Simulation summary

Calculations on HfSn (space group Pm-3m) with WC yield a D(E) averaged from about 0.2 eV below to about 0.2 eV above EF of 1.306 states/eV per atom and a ⟨vF⟩ of 3.709 10⁵ m/s.
Calculations on Ag2Sn3 (space group P-3m1) with PBE+D3(BJ) yield a D(E) averaged from about 0.2 eV below to about 0.2 eV above EF of 0.433 states/eV per atom.
With r2SCAN meta-GGA, we obtain for TmNiAs (space group F-43m) a D(E) averaged from about 0.2 eV below to about 0.2 eV above EF of 2.829 states/eV per atom, a ⟨vF⟩ of 0.419 10⁵ m/s, a spin polarization near the Fermi level of -95.03 % and a largest on-site spin moment of 1.681 Bohr magnetons.
Calculations on NaS2 (space group P-3m1) with vdW-DF-C09 yield a D(E) averaged from about 0.2 eV below to about 0.2 eV above EF of 0.785 states/eV per atom and a ⟨vF⟩ of 3.655 10⁵ m/s.
Calculations on Pb2SbVO6 (space group Amm2) with DFT-LDA (remark: doubtful: the run may have ended in a false, metastable or unconverged electronic or spin state) yield a D(E) averaged from about 0.2 eV below to about 0.2 eV above EF of 0.301 states/eV per atom, a spin polarization near the Fermi level of 80.99 % and a largest on-site spin moment of 1.331 Bohr magnetons.
Calculations on WMo2 (space group I4/mmm) with DFT (PBEsol) yield a D(E) averaged from about 0.2 eV below to about 0.2 eV above EF of 0.557 states/eV per atom and a ⟨vF⟩ of 7.223 10⁵ m/s.
With PBE+D3, we obtain for Li3Ga (space group Fm-3m) a D(E) averaged from about 0.2 eV below to about 0.2 eV above EF of 0.383 states/eV per atom, a ⟨vF⟩ of 8.278 10⁵ m/s, a VRH shear modulus G of 17.40 GPa, a Young's modulus (Voigt–Reuss–Hill average) of 43.26 GPa, a c11 of 36.05 GPa and a c12 of 24.08 GPa.
With DFT (PBEsol), we obtain for NbPtNi (space group Imm2) a D(E) averaged from about 0.2 eV below to about 0.2 eV above EF of 0.690 states/eV per atom and a ⟨vF⟩ of 4.540 10⁵ m/s.
With optB88-vdW, we obtain for NbMoPt6 (space group P-6m2) (+2% axial strain in the [0001] direction) a D(E) averaged from about 0.2 eV below to about 0.2 eV above EF of 0.570 states/eV per atom, an E(ε) − E(0) of 5.785 meV atom⁻¹ and a uniaxial stress (tension positive) of 5.858 GPa.
With r2SCAN meta-GGA, we obtain for Ga2S2Se (space group P-3m1) (at 1 gigapascals) a D(E) averaged from about 0.2 eV below to about 0.2 eV above EF of 0.320 states/eV per atom.
With DFT (PBEsol), we obtain for Pb2MnVO6 (space group Pmm2) a D(E) averaged from about 0.2 eV below to about 0.2 eV above EF of 0.210 states/eV per atom, a spin polarization near the Fermi level of 12.91 % and a largest on-site spin moment of 3.272 Bohr magnetons.
Calculations on Mo3Si (space group Pm-3n) (constrained to the Cr3Si lattice) with SCAN yield a D(E) averaged from about 0.2 eV below to about 0.2 eV above EF of 0.329 states/eV per atom.